## Sc2InN3 (I4mm)
r2SCAN results
theoretical density: 4.46 g cm⁻³
formation energy ΔE_cp relative to the most competing phases: 57 meV per atom
energy of cohesion: 5.57 eV/atom
total DOS at the Fermi energy: 0.09 per eV per atom

## Ni2Fe3 (C2/m)
PBEsol results
B_0: 203 GPa
lab value: Fe0.60Ni0.40 (alloy, Fm-3m): bulk modulus = 129 GPa (paramagnetic-state modulus)